DFT results

[optB86b-vdW on r2SCAN geometries] NiAl in Pm-3m, dissolved W, rich limits set by the pure elements or spontaneous vacancies, ignoring other compounds (remark: the same calculation in r2SCAN missed its lab check): equilibrium activation energy of diffusion by Al vacancies, from its most stable site (Ni-rich) = 2.98 eV, equilibrium activation energy of diffusion by Al vacancies, from its most stable site (Al-rich) = 4.61 eV
[optB86b-vdW on r2SCAN geometries] CuAl2 in I4/mcm, dissolved Zr, rich limits set by the pure elements or spontaneous vacancies, ignoring other compounds (remark: the same calculation in r2SCAN missed its lab check; this route is in doubt): equilibrium activation energy of diffusion by Al vacancies, from its most stable site (Cu-rich) = 1.81 eV, equilibrium activation energy of diffusion by Al vacancies, from its most stable site (Al-rich) = 2.05 eV
[optB86b-vdW on r2SCAN geometries] TiAl3 in I4/mmm, No. 139, Hf solute, rich limits from the elemental reference phases or the onset of spontaneous vacancy formation, neglecting secondary compound phases (remark: the same calculation in r2SCAN missed its lab check; this route is in doubt): equilibrium activation energy of diffusion by Al vacancies, from its most stable site (Ti-rich) = 2.83 eV, equilibrium activation energy of diffusion by Al vacancies, from its most stable site (Al-rich) = 5.35 eV
[PBEsol on r2SCAN geometries] Al3Sc in Pm-3m, No. 221, W solute, rich limits from the elemental reference phases or the onset of spontaneous vacancy formation, neglecting secondary compound phases (remark: the same calculation in r2SCAN missed its lab check): equilibrium activation energy of diffusion by Al vacancies, from its most stable site (Al-rich) = 4.57 eV, equilibrium activation energy of diffusion by Al vacancies, from its most stable site (Sc-rich) = 3.00 eV